DFT results

TM run on CaSiGeO5 in #15 (remark: doubtful: it includes the strain energy of another functional's geometry) finished: energy of mixing from CaGe2O5 and CaSi2O5 in the C2/c structure = -30.99 meV/atom